{"formula": "Sn_Ga with an additional F near the a-SiO2/a-InGaZnO4 interface, model 2", "case": "within non-crystalline InGaZnO4, 2.5 Å from interface no. 1", "xc": "TASK", "remark": "one site in one model; shallow levels aren't counted", "stable charge across the gap of amorphous InGaZnO4 [e]": 0.00}
{"formula": "amorphous SiO2 with 4.1 OH per nm²", "case": "bis(ethylbenzene)molybdenum adsorbed on a full inhibitor layer of (dimethylamino)trimethylsilane (bound by SiMe3(NMe2) + H* → SiC3H9* + C2H7N; 2.8 per nm²), less one molecule per cell,, 1.45 nm² cell, gas at 10 Pa", "xc": "transition-state theory on ωB97M-V//r²SCAN+rVV10", "remark": "not checked against measurements; one patch of a glass that a learned potential made; the slab has a lower form; with estimated vibrations", "log10 of the equilibrium fractional coverage by the intact molecule, ignoring reactions (250 °C)": -5.9}
{"formula": "CH3C(CH)CHC(CH3)CH2O* + O* → CH3C(C)CHC(CH3)CH2O* + OH* step on the (0001) surface of Ru", "xc": "harmonic transition-state theory on r²SCAN+rVV10//rev-vdW-DF2", "remark": "the same calculation in rev-vdW-DF2 missed its lab check on barriers", "log10 of the forward rate constant in s⁻¹ (200 °C, per site at unit coverages)": -2.2, "log10 of the forward rate constant in s⁻¹ (300 °C, per site at unit coverages)": 0.6, "log10 of the forward rate constant in s⁻¹ (400 °C, per site at unit coverages)": 2.5, "log10 of the backward rate constant in s⁻¹ (300 °C, per site at unit coverages)": 3.4}
{"formula": "gaseous Ru(allyl)Br(CO)2⁺", "case": "doublet, cation of: (allyl)bromodicarbonylruthenium", "xc": "ωB97X-D3(BJ)", "shortest Ru-C distance (center to ligand) [Å]": 1.835, "longest Ru-C distance (center to ligand) [Å]": 2.224, "Ru-Br distance [Å]": 2.340, "smallest Br-Ru-C angle [degrees]": 95, "largest Br-Ru-C angle [degrees]": 105, "Br-Ru-allyl angle [degrees]": 133}